## ordered MgS0.25Te0.75 [#8], (001) plane strained biaxially by -1%
r²SCAN results
remark: without LO-TO splitting
highest-frequency Γ mode without LO–TO splitting: 332 1/cm

## MoCo2Au2 [P-3m1]
SevenNet-l3i5 (machine-learned potential) results
remark: without LO-TO splitting
highest-frequency Γ mode without LO–TO splitting: 226 1/cm

## LuTaSe4 [#13], -3% uniaxial deformation along [010]
HSE06 results
remark: without LO-TO splitting
highest-frequency Γ mode without LO–TO splitting: 275 1/cm

## YRhNiB2C [#119]
SevenNet-l3i5 (machine-learned potential) results
remark: without LO-TO splitting
highest-frequency Γ mode without LO–TO splitting: 1184 1/cm

## NaAgHgSiTe4 [I-4]
r²SCAN results
remark: without LO-TO splitting
highest-frequency Γ mode without LO–TO splitting: 345 1/cm

## BaIr2Co [R3m]
MACE-MPA-0 (machine-learned potential) results
remark: without LO-TO splitting
highest-frequency Γ mode without LO–TO splitting: 188 1/cm

## Mo2VC [#194]
PBEsol results
remark: without LO-TO splitting
highest-frequency Γ mode without LO–TO splitting: 684 1/cm

## full-Heusler Co2FeAl
HISS results
remark: without LO-TO splitting
highest-frequency Γ mode without LO–TO splitting: 340 1/cm

## Nb2Mo3 [#139]
PBEsol results
remark: without LO-TO splitting
highest-frequency Γ mode without LO–TO splitting: 257 1/cm

## ordered Si0.125Ge0.875 [#115]
HSE06 results
remark: without LO-TO splitting
highest-frequency Γ mode without LO–TO splitting: 404 1/cm

## ordered Ga0.5Al0.5P [#12]
r²SCAN+D3(BJ) results
remark: without LO-TO splitting
highest-frequency Γ mode without LO–TO splitting: 477 1/cm

## Ba2LaSbO6 [#225]
PET-OMat-S (machine-learned potential) results
remark: without LO-TO splitting
highest-frequency Γ mode without LO–TO splitting: 708 1/cm

## KNaAu2S2 [#38]
MACE-MPA-0+D3(BJ) (machine-learned potential) results
remark: without LO-TO splitting
highest-frequency Γ mode without LO–TO splitting: 333 1/cm

## TaVSn [#74], keeping the TaVGa lattice
MACE-MPA-0 (machine-learned potential) results
remark: without LO-TO splitting
highest-frequency Γ mode without LO–TO splitting: 462 1/cm

## ordered Ba0.25Ca0.75Te [#123]
SevenNet-l3i5+D3(BJ) (machine-learned potential) results
remark: without LO-TO splitting
highest-frequency Γ mode without LO–TO splitting: 193 1/cm

## SrMgAgSi2 [#119]
HSE06 results
remark: without LO-TO splitting
highest-frequency Γ mode without LO–TO splitting: 423 1/cm

## rhombohedral BiFeO3 [R3c], -1% biaxial strain in the (10-10) plane
HSE06 results
remark: without LO-TO splitting
highest-frequency Γ mode without LO–TO splitting: 679 1/cm
experimental value: unstrained BiFeO3 (R3c): highest zone-centre phonon 598.84 cm⁻¹ (E mode, highest Raman-active mode)

## KRbRuS2Cl4 [I-4m2]
r²SCAN results
remark: without LO-TO splitting
highest-frequency Γ mode without LO–TO splitting: 461 1/cm

## NaLiCuPS4 [#82], (001) plane strained biaxially by +1.6%, remaining dimensions unchanged
r²SCAN+D3(BJ) results
remark: without LO-TO splitting
highest-frequency Γ mode without LO–TO splitting: 521 1/cm

## L12 NbRu3 [#221], -1% uniaxial deformation along [001]
PBEsol results
remark: without LO-TO splitting
highest-frequency Γ mode without LO–TO splitting: 214 1/cm

## Ta2Hf5 [#139]
r²SCAN results
remark: without LO-TO splitting
highest-frequency Γ mode without LO–TO splitting: 159 1/cm

## Rb2PbCd2Te4 [#12]
PET-MAD-S 1.6 (machine-learned potential) results
remark: without LO-TO splitting
highest-frequency Γ mode without LO–TO splitting: 160 1/cm

## TaRhNiMn [#119]
PBEsol results
remark: not the ground state; without LO-TO splitting
highest-frequency Γ mode without LO–TO splitting: 239 1/cm

## Hf3SnO8 [#12]
r²SCAN results
remark: without LO-TO splitting
highest-frequency Γ mode without LO–TO splitting: 789 1/cm